According to SevenNet-0 (machine-learned potential), CsSc3Au2Te6 (space group #12) (+1.5% uniaxial strain along [010]) has a volume of 32 Å³ per atom.

According to PBE, Ni (space group #225) has a net moment of 0.7 μB per atom. In experiments on it, the saturation moment per atom is 0.61 μB (fcc).

According to PBEsol, Hf6AlC7 (space group #166) has an energy of formation of -0.8 eV per atom.

At the MACE-MPA-0 (machine-learned potential) level, Y3TiO6 (space group #189) (+2% biaxial strain in the (0001) plane) shows an energy relative to the unstrained cell of 5.163 meV/atom and a mean in-plane stress, positive in tension of 2.270 GPa.